Simulation summary

We ran r²SCAN+rVV10 on Pa$_{2}$Rb$_{2}$S$_{5}$ (Cmce) and found that its average net Bader charge per Rb atom is 0.81 e, its average net Bader charge per Pa atom is 2.16 e and its average net Bader charge per S atom is -1.19 e.
We ran r²SCAN+rVV10 on Tl2Ag2Se3S (C2) and found that its average net Bader charge per Tl atom is 0.78 e, its average net Bader charge per Ag atom is 0.35 e, its average net Bader charge per Se atom is -0.52 e and its average net Bader charge per S atom is -0.70 e.
We ran DFT-r2SCAN on Y2Hf2Sn2N (I4/mmm) and found that its average net Bader charge per Y atom is 1.57 e, its average net Bader charge per Hf atom is 1.34 e, its average net Bader charge per Sn atom is -1.93 e and its average net Bader charge per N atom is -1.96 e.
When C11H19NO (P-1) is calculated with r²SCAN+rVV10, the average net Bader charge per C atom is 0.16 e, the average net Bader charge per H atom is 0.04 e, the average net Bader charge per O atom is -1.26 e and the average net Bader charge per N atom is -1.31 e.
We ran r²SCAN+rVV10 on BiSe$_{2}$ (C2/m) and found that its average net Bader charge per Bi atom is 1.17 e and its average net Bader charge per Se atom is -0.59 e.
We ran DFT-r2SCAN on GaRe$_{4}$Ti$_{5}$ (P4/mmm) and found that its average net Bader charge per Ti atom is 1.33 e, its average net Bader charge per Re atom is -1.43 e and its average net Bader charge per Ga atom is -0.94 e.
We ran r²SCAN+rVV10 on MnPu$_{2}$Rb$_{2}$Se$_{6}$ (C2/m) and found that its average net Bader charge per Rb atom is 0.81 e, its average net Bader charge per Mn atom is 1.21 e, its average net Bader charge per Pu atom is 1.81 e and its average net Bader charge per Se atom is -1.08 e.
We ran DFT-r2SCAN on AuClIn$_{2}$S$_{3}$ (R$\bar{3}$m) and found that its average net Bader charge per Au atom is 0.24 e, its average net Bader charge per In atom is 1.46 e, its average net Bader charge per S atom is -0.83 e and its average net Bader charge per Cl atom is -0.66 e.
We ran r²SCAN+rVV10 on La$_{2}$SrTe$_{3}$ (P$\bar{3}$m1) and found that its average net Bader charge per Sr atom is 1.45 e, its average net Bader charge per La atom is 1.51 e and its average net Bader charge per Te atom is -1.49 e.
We ran r²SCAN+U on Mn$_{2}$O$_{5}$W (C2/c) and found that its average net Bader charge per Mn atom is 1.57 e, its average net Bader charge per W atom is 3.21 e and its average net Bader charge per O atom is -1.27 e.
We ran r²SCAN+rVV10 on Ba2GaAsTe5 (Pnma) and found that its average net Bader charge per Ba atom is 1.43 e, its average net Bader charge per Ga atom is 0.62 e, its average net Bader charge per As atom is 0.13 e and its average net Bader charge per Te atom is -0.72 e.
When GaNiZn (Pmmm) is calculated with DFT-r2SCAN, the average net Bader charge per Ni atom is -0.44 e, the average net Bader charge per Zn atom is 0.21 e and the average net Bader charge per Ga atom is 0.23 e.
When CuLa$_{2}$NiPd (P2$_{1}$/m) is calculated with DFT-r2SCAN, the average net Bader charge per La atom is 1.30 e, the average net Bader charge per Ni atom is -0.89 e, the average net Bader charge per Pd atom is -1.30 e and the average net Bader charge per Cu atom is -0.40 e.
We ran DFT-r2SCAN on Sr2Pd2Sn (C2/c) and found that its average net Bader charge per Sr atom is 1.33 e, its average net Bader charge per Pd atom is -1.07 e and its average net Bader charge per Sn atom is -0.52 e.
We ran DFT-r2SCAN on GaRu$_{2}$Sn (Fm$\bar{3}$m) and found that its average net Bader charge per Ru atom is -0.64 e, its average net Bader charge per Ga atom is 0.55 e and its average net Bader charge per Sn atom is 0.73 e.
When Al$_{2}$Ca$_{4}$Sn$_{5}$ (P2/m) is calculated with DFT-r2SCAN, the average net Bader charge per Ca atom is 1.39 e and the average net Bader charge per Sn atom is -1.18 e.